DFT results

LaPd₂Sb₂ [No. 129] by r2SCAN => ΔEf -0.97 eV per atom